Simulation summary

AlScO3 (P2_1/m) by DFT (r2SCAN) => elastic constant (C46) 22.0 GPa
Ag2VO6As (P-1) by DFT (r2SCAN) => elastic constant (C11) 108 GPa, elastic constant (C12) 63.4 GPa, elastic constant (C13) 39.2 GPa, elastic constant (C22) 183 GPa, elastic constant (C23) 42.7 GPa, elastic constant (C33) 77.8 GPa
molybdomenite (PbSeO3) by DFT (r2SCAN) => elastic constant (C11) 78.9 GPa, elastic constant (C12) 30.4 GPa, elastic constant (C13) 29.9 GPa, elastic constant (C22) 88.3 GPa, elastic constant (C23) 21.7 GPa, elastic constant (C33) 83.5 GPa
AlRh2Ca2 (C2/c) by DFT (r2SCAN) => elastic constant (C46) 3.3 GPa
RhW3Ta4 (Pmmm) by DFT (r2SCAN) => elastic constant (C11) 402 GPa, elastic constant (C12) 190 GPa, elastic constant (C13) 183 GPa, elastic constant (C22) 385 GPa, elastic constant (C23) 196 GPa, elastic constant (C33) 399 GPa
ZnRu2O6 (P321) by DFT (r2SCAN) => elastic constant (C11) 369 GPa, elastic constant (C12) 166 GPa, elastic constant (C13) 174 GPa, elastic constant (C33) 284 GPa, elastic constant (C44) 155 GPa, elastic constant (C14) -0.2 GPa
Tl2(C2H2O4)(C2O4) (P2_1/c) by r2SCAN+rVV10 => elastic constant (C44) 13.1 GPa, elastic constant (C55) 8.6 GPa, elastic constant (C66) 8.3 GPa, elastic constant (C15) -1.2 GPa, elastic constant (C25) -1.0 GPa, elastic constant (C35) 0.0 GPa
Y5W2C7 (Cmmm) by DFT (r2SCAN) => elastic constant (C11) 372 GPa, elastic constant (C12) 80.7 GPa, elastic constant (C13) 49.3 GPa, elastic constant (C22) 306 GPa, elastic constant (C23) 94.8 GPa, elastic constant (C33) 292 GPa
ZnIrSr6 (C2/m) by r2SCAN+rVV10 => elastic constant (C11) 33.7 GPa, elastic constant (C12) 7.7 GPa, elastic constant (C13) 13.3 GPa, elastic constant (C22) 23.5 GPa, elastic constant (C23) 8.3 GPa, elastic constant (C33) 28.8 GPa
InCuPtZr (F-43m) by DFT (r2SCAN) => elastic constant (C11) 177 GPa, elastic constant (C12) 145 GPa, elastic constant (C44) 74.5 GPa
SiTe (Cm) by r2SCAN+rVV10 (remark: elastically unstable) => elastic constant (C11) 36.8 GPa, elastic constant (C12) 17.5 GPa, elastic constant (C13) 27.4 GPa, elastic constant (C22) 24.4 GPa, elastic constant (C23) 2.3 GPa, elastic constant (C33) 60.7 GPa
YAgCs2Br6 (Fm-3m) by r2SCAN+rVV10 => elastic constant (C11) 46.4 GPa, elastic constant (C12) 18.3 GPa, elastic constant (C44) 9.3 GPa
RuVZr (Imma) by DFT (r2SCAN) => elastic constant (C44) 64.2 GPa, elastic constant (C55) 63.1 GPa, elastic constant (C66) 60.2 GPa
CaRh6Sn3Si (P-6m2) by DFT (r2SCAN) => elastic constant (C11) 239 GPa, elastic constant (C12) 123 GPa, elastic constant (C13) 127 GPa, elastic constant (C33) 226 GPa, elastic constant (C44) 92.2 GPa
ZrCrSe4 (P2/m) by r2SCAN+rVV10 => elastic constant (C44) 11.5 GPa, elastic constant (C55) 13.1 GPa, elastic constant (C66) 29.6 GPa, elastic constant (C15) -7.7 GPa, elastic constant (C25) 4.1 GPa, elastic constant (C35) 0.4 GPa
C12H10CdN2O8 (P2/c) by r2SCAN+rVV10 => elastic constant (C11) 58.0 GPa, elastic constant (C12) 29.9 GPa, elastic constant (C13) 15.1 GPa, elastic constant (C22) 28.9 GPa, elastic constant (C23) 14.0 GPa, elastic constant (C33) 36.9 GPa
ZnCuMg2 (Cmcm) by DFT (r2SCAN) => elastic constant (C44) 20.8 GPa, elastic constant (C55) 39.0 GPa, elastic constant (C66) 43.4 GPa
AlAg2BaF8 (P-1) by DFT (r2SCAN) => elastic constant (C11) 91.1 GPa, elastic constant (C12) 40.2 GPa, elastic constant (C13) 44.7 GPa, elastic constant (C22) 64.5 GPa, elastic constant (C23) 36.2 GPa, elastic constant (C33) 120 GPa
In2AgY2 (C2/m) by DFT (r2SCAN) => elastic constant (C11) 116 GPa, elastic constant (C12) 43.9 GPa, elastic constant (C13) 42.5 GPa, elastic constant (C22) 113 GPa, elastic constant (C23) 55.0 GPa, elastic constant (C33) 104 GPa
Sc4P3Te (P6_3/mmc) by DFT (r2SCAN) => elastic constant (C11) 174 GPa, elastic constant (C12) 50.6 GPa, elastic constant (C13) 57.9 GPa, elastic constant (C33) 159 GPa, elastic constant (C44) 75.2 GPa
Ba5Ge4 (C2/m) by DFT (r2SCAN) => elastic constant (C44) 30.6 GPa, elastic constant (C55) 16.6 GPa, elastic constant (C66) 20.7 GPa, elastic constant (C15) -4.2 GPa, elastic constant (C25) 1.1 GPa, elastic constant (C35) -12.7 GPa
BaAg3Si2 (C2/m) by DFT (r2SCAN) => elastic constant (C11) 101 GPa, elastic constant (C12) 40.9 GPa, elastic constant (C13) 66.1 GPa, elastic constant (C22) 100 GPa, elastic constant (C23) 50.0 GPa, elastic constant (C33) 98.7 GPa
FeMnLiF6 (P321) by r2SCAN+U => elastic constant (C11) 113 GPa, elastic constant (C12) 49.7 GPa, elastic constant (C13) 54.2 GPa, elastic constant (C33) 91.7 GPa, elastic constant (C44) 36.6 GPa, elastic constant (C14) -8.7 GPa
C4H2Ag2O4 (P21/c) by r2SCAN+rVV10 => elastic constant (C46) 4.2 GPa
LaSbO4 (C2/c) by DFT (r2SCAN) => elastic constant (C44) 75.3 GPa, elastic constant (C55) 70.2 GPa, elastic constant (C66) 57.0 GPa, elastic constant (C15) -0.4 GPa, elastic constant (C25) -0.5 GPa, elastic constant (C35) -26.3 GPa
IrCaSiN (P4/nmm) by DFT (r2SCAN) => elastic constant (C11) 198 GPa, elastic constant (C12) 111 GPa, elastic constant (C13) 97.5 GPa, elastic constant (C33) 265 GPa, elastic constant (C44) 71.8 GPa, elastic constant (C66) 99.2 GPa
Ga8PtSc2 (P4/mmm) by DFT (r2SCAN) => elastic constant (C11) 159 GPa, elastic constant (C12) 42.4 GPa, elastic constant (C13) 69.6 GPa, elastic constant (C33) 159 GPa, elastic constant (C44) 37.5 GPa, elastic constant (C66) 21.7 GPa
V (Pmma) by DFT (r2SCAN) (remark: elastically unstable) => elastic constant (C11) 216 GPa, elastic constant (C12) 133 GPa, elastic constant (C13) 200 GPa, elastic constant (C22) 325 GPa, elastic constant (C23) 119 GPa, elastic constant (C33) 245 GPa
AlCuGeS4 (I-4) by DFT (r2SCAN) => elastic constant (C11) 79.4 GPa, elastic constant (C12) 35.9 GPa, elastic constant (C13) 40.5 GPa, elastic constant (C33) 85.1 GPa, elastic constant (C44) 45.0 GPa, elastic constant (C66) 47.3 GPa
C9H10EuNO12 (P-1) by r2SCAN+rVV10 => elastic constant (C45) 5.4 GPa, elastic constant (C46) 1.2 GPa, elastic constant (C56) 3.2 GPa
BaMo3O10 (P21/c) by DFT (r2SCAN) => elastic constant (C44) 41.8 GPa, elastic constant (C55) 25.3 GPa, elastic constant (C66) 31.5 GPa, elastic constant (C15) -0.8 GPa, elastic constant (C25) -16.3 GPa, elastic constant (C35) -18.6 GPa
Mo4TaHf (Cmmm) by DFT (r2SCAN) => elastic constant (C11) 358 GPa, elastic constant (C12) 142 GPa, elastic constant (C13) 187 GPa, elastic constant (C22) 363 GPa, elastic constant (C23) 138 GPa, elastic constant (C33) 355 GPa